First-principles data

## isolated Co adatom on Cu(110) under 3% biaxial tensile strain
r2SCAN+rVV10 results
remark: this method missed its lab check on metal adatoms; one such structure, met by chance
ΔE_ads relative to the free atom, after incorporation into or rearrangement of the surface: -3.886 eV

## lone aluminum adatom at a B step on Al(111) whose edge has silver in every second site
r2SCAN+rVV10 results
remark: this method missed its lab check on metal adatoms; the added element's arrangement is assumed; one such structure, met by chance
ΔE_ads relative to the free atom, after incorporation into or rearrangement of the surface: -3.524 eV